According to transition-state theory on RPBE//r²SCAN+rVV10, the etch step (*Si)2(*SiH)SiH + CF2(g) → (*Si)2SiH-CF2-*SiH (CF2 inserting into the Si-Si dimer bond) on (2×1) Si(100) with H on every dimer atom, one each (surface area of 1.18 nm² per cell) (remark: r2SCAN+rVV10 missed its lab check on barriers) has a log10 of the reaction rate per free site (s⁻¹) from the gas at 1 Torr and 25 °C of -11.9, a log10 of the reaction rate per free site (s⁻¹) from the gas at 1 Torr and 250 °C of -6.2 and a log10 of the reaction rate per free site (s⁻¹) from the gas at 1 Torr and 600 °C of -3.0.